According to optB86b-vdW, tetragonal Ag4Sc5Zn [P4/mmm] has a ΔEf of -0.32 eV/atom.
According to r2SCAN+SOC, Au5Al3 [P4/mmm] (remark: doubtful: it includes the strain energy of another functional's geometry) has a ΔEf of -0.33 eV/atom.
According to DFT-r2SCAN, orthorhombic Cl3FK2V [Immm] (ferromagnetic order) has a ΔEf of -2.28 eV/atom.
According to DFT-r2SCAN, trigonal Al5B2GaN8 [P3m1] has a ΔEf of -1.23 eV/atom.
At the DFT-PBEsol level, tetragonal Au2Fe3 [P4/mmm] shows a ΔEf of 0.17 eV/atom.
According to DFT-r2SCAN, orthorhombic CoGdPbSi2 [Ama2] (remark: doubtful: it includes the strain energy of another functional's geometry) has a ΔEf of -0.28 eV/atom.
According to DFT-PBEsol, MnCo4Ni4 [I4/mmm] has a ΔEf of 0.02 eV/atom.
According to DFT-r2SCAN, Ca2HgO3 [Immm] has a ΔEf of -2.26 eV/atom.
According to optB88-vdW, tetragonal AgAu2Sb [P4/mmm] has a ΔEf of 0.24 eV/atom.
According to DFT-PBEsol, trigonal AlIn3N6Sc2 [P3m1] has a ΔEf of -0.79 eV/atom.
At the MACE-MPA-0 (machine-learned potential) level, rhombohedral Mg2Pb3Se5 [R-3m] shows a ΔEf of -0.80 eV/atom.
According to DFT (LDA), tetragonal BrI3Rb2Sn [I4mm] (remark: doubtful: it includes the strain energy of another functional's geometry) has a ΔEf of -1.33 eV/atom.
According to PET-OMat-S (machine-learned potential), tetragonal Co2MoPt [I4/mmm] has a ΔEf of 0.03 eV/atom.
According to MACE-MPA-0 (machine-learned potential), cubic AgAlHfPd [P-43m] has a ΔEf of -0.48 eV/atom.
At the DFT-r2SCAN level, cubic Cd4FeHf [F-43m] (remark: not the ground state) shows a ΔEf of 0.36 eV/atom.
At the MACE-MPA-0+D3(BJ) (machine-learned potential) level, hexagonal AsGaHRb [P6_3mc] shows a ΔEf of -0.41 eV/atom.